DFT results

According to DD-PBE0 on HSE06 geometries, an Al–Mn defect pair (AlGa–MnGa) in GaN (charge -1, spin 5/2, about C1 symmetry, nucleus: Ga with 4 N at 1.91 to 1.96 Å, 3.18 Å from the atom with the most spin) has a nuclear quadrupole coupling constant (NQCC) of gallium-69 of -10.5 MHz and a spin-up minus spin-down electron count in the atom's Voronoi cell of 0.007 electrons. At the HSE06 hybrid DFT level, Li on Ga's site next to a vacancy of O in beta-Ga2O3 (space group C2/m) (charge +2, spin 1, on the Ga site with 4 O at a mean 1.84 Å and the O site with 3 Ga at a mean 1.91 Å, about Cs symmetry, nucleus: Ga with 4 O at 1.83 to 1.89 Å, 1.89 Å from the atom with the most spin, mean of 2 alike) shows a nuclear quadrupole coupling constant (NQCC) of gallium-69 of 25.3 MHz, a ηQ of 0.88, a spin-up minus spin-down electron count in the atom's Voronoi cell of -0.006 electrons, a s contribution to the site's PAW-sphere spin magnetisation of -0.004 electrons, a net p-electron spin within the atom's projector augmented-wave sphere of -0.010 electrons and a d-orbital spin population in the atom's PAW sphere of 0.004 electrons. At the r2SCAN on HSE06 geometries level, W at the Ga position (WGa) in InGaZnO4 (space group P2/m) (Ga and Zn ordered in rows, charge +2, spin 1/2, about Cs symmetry, nucleus: Ga with 5 O at 1.85 to 2.14 Å, 3.4 Å from the atom with the most spin, mean of 2 alike) (remark: sensitive to the k-mesh) shows a nuclear quadrupole coupling constant (NQCC) of gallium-69 of 26.2 MHz and a spin-up minus spin-down electron count in the atom's Voronoi cell of 0.002 electrons. At the HSE06 hybrid DFT level, Ga on Si's site next to interstitial Na in alpha-quartz SiO2 (space group P3221) (charge +1, spin 1/2, about C1 symmetry, nucleus: Ga with 4 O at 1.75 to 1.97 Å, part of the defect, 1.97 Å from the atom with the most spin) (remark: HSE06, which gave the structure, may spread the hole too far) shows a nuclear quadrupole coupling constant (NQCC) of gallium-69 of 57.0 MHz, a ηQ of 0.65, a spin-up minus spin-down electron count in the atom's Voronoi cell of -0.009 electrons, a s contribution to the site's PAW-sphere spin magnetisation of -0.004 electrons and a net p-electron spin within the atom's projector augmented-wave sphere of -0.009 electrons.